{"compound": "otherwise hydrogen-terminated diamond(110)", "system": "reaction H(g) + CH3* → CH4(g) (abstraction by a radical) at a surface C atom, neighbouring C site occupied by H, cell area 1.07 nm²", "method": "transition-state theory on ωB97M-V//r²SCAN+rVV10", "remark": "r2SCAN+rVV10 missed its lab check on barriers", "log10(rate/s⁻¹) per free site from the gas at 1 Torr, 700 °C": -0.8, "log10(rate/s⁻¹) per free site from the gas at 1 Torr, 900 °C": 0.3, "log10(rate/s⁻¹) per free site from the gas at 1 Torr, 1100 °C": 1.0}
{"compound": "clean β-Ga₂O₃(010)", "system": "ordered monolayer of the sulfonic acid C8H18O3S (R-SO3H → RSO3* + H*, R = octyl, H* on a surface anion), coverage 2.91 molecules nm⁻², 2 per surface cell", "method": "r²SCAN+rVV10 on rev-vdW-DF2 geometries", "remark": "this kind of calculation missed its lab check; such changes were mostly too negative", "ΔΦ (vacuum level shift, no band bending) [eV]": -0.45}
{"compound": "isolated Co adatom at the A step of stepped Au(111) (square microfacet)", "method": "transition-state theory on RPBE with r²SCAN+rVV10's prefactor", "remark": "the same calculation in r2SCAN+rVV10 missed its lab check on barriers", "Γ_hop per path on the terrace at 25 °C [s⁻¹]": 2e+10, "Γ_hop per path on the terrace at 100 °C [s⁻¹]": 4.9e+10}
{"compound": "HfSiO₄ (amorphous)", "system": "reaction Hf-O + CH3OH → Hf-OCH3 + H-O of one molecule with one Hf-O bond, for a single site chosen for its low-energy transition state, bond length 1.98 Å, the Hf under attack bound to 6 O and the departing O to 1 Si and 1 Hf at 142° to that bond", "method": "PBE0-D3(BJ) on r²SCAN+rVV10 geometries", "remark": "a learned potential made the glass", "computed Γ-point band gap of the cell before the molecule is introduced [eV]": 6.72, "computed reactant-state energy gap of the cell at the Gamma point (molecule alongside) [eV]": 6.79}
{"compound": "gaseous ZrCl3(OtBu)", "system": "name: (tert-butoxo)trichlorozirconium", "method": "binary-encounter-Bethe (BEB) theory on G0W0 levels//ωB97X-D3(BJ)", "remark": "not checked against measurements", "total electron impact ionisation cross-section at 100 eV [Å²]": 26.3, "total electron impact ionisation cross-section at 200 eV [Å²]": 20.7, "total electron impact ionisation cross-section at 500 eV [Å²]": 12.1, "total electron impact ionisation cross-section at 1000 eV [Å²]": 7.31}
{"compound": "CdI2-type hafnium disulfide", "system": "Er atom occupying a Hf lattice site, atoms exchanged with reservoirs of the pure elements", "method": "r²SCAN+rVV10 with HSE06 band edges", "remark": "the guest's 4f shell is frozen; not checked against measurements", "formation energy (EF = Eg/2) [eV]": -0.07, "stable charge state q at midgap EF [e]": -1}
{"compound": "sapphire (alumina)", "system": "Cr atom occupying an Al lattice site, q = -1, 4 unpaired spins", "method": "GGA-PBEsol", "remark": "sensitive to a small gap between the defect's levels", "Cr self-force constant along the softest principal axis [eV/Å²]": 13.8, "intermediate principal value of the onsite force-constant tensor Φii of the chromium atom [eV/Å²]": 18.9, "on-site IFC of Cr (stiffest axis) [eV/Å²]": 20.4}
{"compound": "a shorted capacitor of polar (Pca21) Hf0.5Zr0.5O2 (111) between Pt(111) electrodes", "system": "6 cation planes thick, ordered alloy, fcc Pt strained to fit the film, abrupt single-domain model, polarization counted from cubic fluorite, with 1/2 H added for each outermost cation at its top interface, polarized toward the top interface", "method": "TASK on r²SCAN+rVV10 geometries", "remark": "not checked against measurements; an electrode reconstructed; an electrode reconstructed in the reference capacitor", "n-type Schottky barrier shift at the top interface with respect to the stoichiometric case [eV]": -0.30}
{"compound": "clean monoclinic HfO₂(1̄11) slab", "system": "N atom (bonded to 2 C and Sn; one of 2 alike) of intact adsorbed Sn(NMe2)4, 0.76 nm⁻² coverage", "method": "HSE06 ΔSCF on r²SCAN+rVV10 geometries", "remark": "its lab check passed, but had no case like this", "binding energy Eb of the nitrogen 1s level with respect to the vacuum level of the surface without adsorbates (calibrated to one measured line) [eV]": 402.47}
{"compound": "gas-phase ligand exchange between WO(C₂H₅)F₃ and Zn(C₂H₅)₂ to form WO(C₂H₅)₂F₂ and Zn(C₂H₅)F", "method": "transition-state theory with Eckart tunneling on ωB97M-V//ωB97X-D3(BJ)", "remark": "not checked against measurements; overstated, as the saddle lies below the reactants", "log₁₀ of the second-order rate constant (cm³ molecule⁻¹ s⁻¹) in the infinite-pressure limit at 100 °C": -16.1, "log₁₀ of the second-order rate constant (cm³ molecule⁻¹ s⁻¹) in the infinite-pressure limit at 200 °C": -16.2, "log₁₀ of the second-order rate constant (cm³ molecule⁻¹ s⁻¹) in the infinite-pressure limit at 300 °C": -16.2, "log₁₀ of the second-order rate constant (cm³ molecule⁻¹ s⁻¹) in the infinite-pressure limit at 400 °C": -16.2}
{"compound": "rhodium aluminide", "space_group": "Pm3̄m, cubic", "system": "under [100] uniaxial tensile stress", "method": "r²SCAN", "frequency of the softest non-translational phonon mode in a small supercell under 20% tensile strain (negative values denote imaginary modes) [THz]": 1.62, "frequency of the softest non-translational phonon mode in a small supercell under 25% tensile strain (negative values denote imaginary modes) [THz]": 1.06}
{"compound": "amorphous SiO2 with 4.1 OH per nm²", "system": "band of the bend of OH bonded to Si (the higher in wavenumber of 2 such; one mode per cell) at the reacting site before the step O-H* + O-Ru(EtCp)* → (O)2Ru* + EtCpH (earlier: Ru(EtCp)(dmpd) binds at O-H and loses dmpd as Hdmpd; dmpd = 2,4-dimethylpentadienyl), 1.5 nm² cell", "method": "rev-vdW-DF2", "remark": "not checked against measurements; one small patch, and a learned potential made the glass", "IR band intensity per simulation cell (electric field along the surface normal) [km/mol]": 9.1}